## Hf2Ti3N4 in P-3m1, trigonal
OFR2 results
energy of formation: -1.80 eV/atom

## Mg3AgGa2Al3 in P-62m, hexagonal
rev-vdW-DF2 results
energy of formation: -0.14 eV/atom

## Mg2B in P-3m1, trigonal
HSE06 results
energy of formation: -0.04 eV/atom

## Ta2WVC4 in Pmm2, orthorhombic
HSE06 results
remark: doubtful: it includes the strain energy of another functional's geometry
energy of formation: -0.17 eV/atom

## RhGa2 in I4/mcm, tetragonal
r²SCAN results
remark: doubtful
energy of formation: -0.50 eV/atom

## MgTi2C in R3m
HSE06 results
energy of formation: -0.57 eV/atom

## Ga6AlAs7 in R3m
PBEsol results
energy of formation: -0.33 eV/atom

## PtSn2Se6 in R-3
vdW-DF-cx results
remark: doubtful: it includes the strain energy of another functional's geometry
energy of formation: -0.41 eV/atom

## Heusler MnCo2Sb in Fm-3m
revTPSS results
remark: doubtful: it includes the strain energy of another functional's geometry
energy of formation: -0.20 eV/atom

## Pb5C2Ge3 in Cm, monoclinic
HSE06 results
energy of formation: 0.87 eV/atom

## SrMg2Bi2 in P-3m1, trigonal
r²SCAN+SOC results
energy of formation: -0.73 eV/atom

## Na2MnO2 in P-3m1, trigonal
RPA@r²SCAN results
remark: doubtful: it includes the strain energy of another functional's geometry
energy of formation: -1.55 eV/atom